| Formula | Space group | Functional | Result |
|---|---|---|---|
| AlGeNa | #129 | r²SCAN | worst-axis resistivity scaling figure of merit ρ0 × λ 912 ×10⁻¹⁶ Ω m² |
| Pd2AuSn2 | P3m1 | r²SCAN | average Bader charge of Pd -0.44 e; average Bader charge of Au -0.51 e; average Bader charge of Sn 0.70 e |
| CoHfSi | #129 | r²SCAN | R(450 nm) 38 %; R(550 nm) 52 %; R(633 nm) 62 %; R(650 nm) 64 % |
| Al5Ir2Sr | #71 | r²SCAN | CIELAB lightness L* 77; CIE a* 8; color parameter b* 8; colour coordinate C* (CIELAB) 11 |